Calculated properties

1. realgar (As4S4), S-site Ge: the study of a defect (r²SCAN+rVV10, against HSE06's band edges) ΔHf of the defect at EF = E_VBM + Eg/2 in its most favorable growth limit 1.65 eV
2. SbAsS3 (No. 62), Sb-site Ni: the study of a defect (r²SCAN+rVV10, against HSE06's band edges) ΔHf of the defect at EF = E_VBM + Eg/2 in its most favorable growth limit 0.80 eV
3. Mg4Bi2O9 (No. 165), Bi-site Si: the study of a defect (r²SCAN, against HSE06's band edges) ΔHf of the defect at EF = E_VBM + Eg/2 in its most favorable growth limit 2.49 eV
4. SiTeS (No. 14), Si-site Bi: the study of a defect (r²SCAN+rVV10, against HSE06's band edges, with one trapped carrier's self-interaction removed) ΔHf of the defect at EF = E_VBM + Eg/2 in its most favorable growth limit 1.87 eV
5. moganite (SiO2) (C2/c), Ga on Si's site: the study of a defect (r²SCAN, against HSE06's band edges, with one trapped carrier's self-interaction removed) ΔHf of the defect at EF = E_VBM + Eg/2 in its most favorable growth limit 0.84 eV
6. hexagonal La2O3, Li interstitial: the study of a defect (r²SCAN, against HSE06's band edges) ΔHf of the defect at EF = E_VBM + Eg/2 in its most favorable growth limit -0.09 eV, formation energy of the interstitial with the Fermi level at midgap, referenced to the pure element -0.09 eV
7. zinc-blende GeSi, Ge-site Ga: the study of a defect (r²SCAN, against HSE06's band edges) ΔHf of the defect at EF = E_VBM + Eg/2 in its most favorable growth limit 0.22 eV
8. ZrMg2O4 (No. 12), Ni interstitial: the study of a defect (r²SCAN, against HSE06's band edges) ΔHf of the defect at EF = E_VBM + Eg/2 in its most favorable growth limit 1.03 eV, formation energy of the interstitial with the Fermi level at midgap, referenced to the pure element 1.03 eV
9. LiNb3O8 (P21/c), interstitial Li: the study of a defect (r²SCAN, against HSE06's band edges, with one trapped carrier's self-interaction removed) ΔHf of the defect at EF = E_VBM + Eg/2 in its most favorable growth limit -0.98 eV, formation energy of the interstitial with the Fermi level at midgap, referenced to the pure element -2.99 eV
10. Re2OsCsSe4Cl3 (No. 9), Se-site As: the study of a defect (r²SCAN+rVV10, against HSE06's band edges) ΔHf of the defect at EF = E_VBM + Eg/2 in its most favorable growth limit 1.53 eV
11. Sn7TiO16 (No. 71), Co interstitial: the study of a defect (r²SCAN, against HSE06's band edges) ΔHf of the defect at EF = E_VBM + Eg/2 in its most favorable growth limit -0.18 eV, formation energy of the interstitial with the Fermi level at midgap, referenced to the pure element -0.18 eV
12. Te3SeO8 (No. 2), Se-site Co: the study of a defect (r²SCAN+rVV10, against HSE06's band edges) ΔHf of the defect at EF = E_VBM + Eg/2 in its most favorable growth limit 2.12 eV
13. Ag2HgGeTe2Se2 (C2), interstitial Li: the study of a defect (r²SCAN+rVV10, against HSE06's band edges) ΔHf of the defect at EF = E_VBM + Eg/2 in its most favorable growth limit 0.41 eV, formation energy of the interstitial with the Fermi level at midgap, referenced to the pure element -1.63 eV
14. Ga3InO6 (No. 2), In self-interstitial: the study of a defect (r²SCAN, against HSE06's band edges) ΔHf of the defect at EF = E_VBM + Eg/2 in its most favorable growth limit 0.02 eV, formation energy of the interstitial with the Fermi level at midgap, referenced to the pure element 0.01 eV
15. ZnCN2 (No. 122), Mg interstitial: the study of a defect (r²SCAN, against HSE06's band edges) ΔHf of the defect at EF = E_VBM + Eg/2 in its most favorable growth limit 2.44 eV, formation energy of the interstitial with the Fermi level at midgap, referenced to the pure element 0.02 eV
16. GaCuTeSe (No. 24), Ga-site Pd: the study of a defect (r²SCAN+rVV10, against HSE06's band edges) ΔHf of the defect at EF = E_VBM + Eg/2 in its most favorable growth limit 1.32 eV